DFT results

Within r2SCAN, Ti5InSb2 (I4/mcm) is found to have a computed SOC-corrected band gap of 0.00 eV.
IrSn (P6/mmm) was studied in r2SCAN, where its computed SOC-corrected band gap equals 0.00 eV.